Calculations on (Na, Al) co-doped layered hexagonal ZnO with 4.17% Na and 4.17% Al on the cation sites, layers held flat (zero stress, one Zn44Na2Al2O48 special quasirandom structure (SQS)) with HSE06 on r²SCAN+rVV10 geometries (remark: not checked against measurements) yield a total energy relative to the wurtzite structure of 120.4 meV per formula unit.
Calculations on layered hexagonal (held flat) ZnO with Se on 4.17% of the anion sites (stress-free, Zn48O46Se2 cell) with r²SCAN+rVV10 (remark: not checked against measurements) yield a total energy relative to the wurtzite structure of 145.0 meV per formula unit.
Calculations on rock-salt AlN co-doped with 16.7 at.% Li and 16.7 at.% P (cation basis) (zero stress, one Al32Li8P8N48 special quasirandom structure (SQS)) with r²SCAN+rVV10 (remark: this method missed its lab check) yield a total energy relative to the wurtzite structure of 184.7 meV per formula unit.
Calculations on zinc blende Zn0.67Mg0.33O doped with Hf on 4.17% of cation sites, charge-compensated by cation vacancies on 4.17% of cation sites (zero stress, one Zn28Mg16Hf2O48 special quasirandom structure (SQS)) with PBEsol (remark: not checked against measurements) yield a total energy relative to the wurtzite structure of 33.8 meV per formula unit.
With LDA, we obtain for (Be, Hf) co-doped layered hexagonal GaN with 4.17% Be and 4.17% Hf on the cation sites, layers held flat (zero stress, one Ga44Be2Hf2N48 special quasirandom structure (SQS)) (remark: not checked against measurements) a total energy relative to the wurtzite structure of 426.7 meV per formula unit.
With r²SCAN+rVV10, we obtain for B3-type AlN with Y at 25% cation-site occupancy (zero stress, one Al36Y12N48 special quasirandom structure (SQS)) (remark: not checked against measurements) a total energy relative to the wurtzite structure of -66.1 meV per formula unit.